formula, case, method, minimum non-bonding separation of adsorbate Si from surface C [angstrom]
trisilylamine adsorbed on a free sheet of graphene, "coverage 0.77 per nm², intact", r²SCAN+rVV10, 3.55